Calculated properties

r2SCAN+rVV10 predicts that a single iron impurity atom in zinc-blende mercury sulfide (remark: it replaces Hg; with a chemical potential of -0.4 eV for the replaced atom) has a dissolution energy from the elemental solute of -0.78 eV.
r2SCAN gives a single tellurium impurity atom in Hf2PdSb3 (P-4m2) (remark: it replaces Pd; with a chemical potential of -1.09 eV for the replaced atom) a dissolution energy from the elemental solute of -1.03 eV.